Calculated properties

1. Mo2WPt6Cu3 in Cmmm: r2SCAN+SOC (remark: doubtful: it includes the strain energy of another functional's geometry) enthalpy of formation -0.28 eV per atom
2. Mo2Rh2Pt5 in C2/m: DFT-r2SCAN atomic volume 14.9 A^3/atom
3. Sc4Rh2CuZn in R-3m, (10-10) face, 5.3 Å slab: DFT-HSE06 calculated band gap Eg 0.00 eV
4. YCoRhB2C in I-4m2: DFT-PBEsol atomic volume 11.2 A^3/atom
5. Mg2Sc3Pd4 in P-3m1, (0001) face, 8.7 Å slab: rev-vdW-DF2 (remark: doubtful: it includes the strain energy of another functional's geometry) specific surface energy 1.13 J/m^2
6. Pd7Ag in Fm-3m, neutral silver-on-palladium antisite (next to 2 Ag and 10 Pd), Pd-rich limit, 32-atom supercell: PET-OMat-S (machine-learned potential) energy of formation 0.00 eV
7. LaPd4P2 in P42/mnm, neutral palladium interstitial, 28-atom supercell, referenced to the pure elements: PET-OMAD-S (machine-learned potential) energy of formation 2.50 eV
8. MgSc4C2S in P-6m2, neutral sulfur vacancy defect, simulation box of 32 atoms: HSE12 density of states within about 0.4 eV of the Fermi energy 0.350 states/eV per atom
9. Zr5Pb3S in P63/mcm, substitutional selenium on the sulfur site, substitution level 1/4: DFT-r2SCAN lattice parameter along the a axis 8.666 Å, lattice parameter c 6.077 Å, doped-site bond distance d_avg, averaged over the 6 nearest neighbours 2.725 Å, volume change per atom 0.660 %
10. PbCdSn2Te4 in C2/m: r2SCAN+rVV10 enthalpy of formation -0.35 eV per atom
11. TlOCl in Pmmn, ultrathin sheet, 3-layer: vdW-DF3-opt2 ionization potential (IP) 7.63 eV
12. W2RuCuAl4 in Pmm2, neutral copper vacancy defect, 32-atom supercell, referenced to the pure elements: DFT-r2SCAN energy of formation 1.25 eV
13. LuOBr in R-3m: MS0 average electron effective mass 1.33 m₀
14. Hf4Al3 in Cmmm, neutral hafnium vacancy defect (15-fold site), Al-rich limit, 28-atom supercell: DFT-r2SCAN energy of formation 3.45 eV
15. TiMnIrSn in F-43m: r2SCAN+rVV10 (remark: doubtful: it includes the strain energy of another functional's geometry) enthalpy of formation -0.43 eV per atom
16. Al3PAs2 in Cmc21, (110) face, 11.9 Å slab: DFT-HSE06 calculated band gap Eg 2.41 eV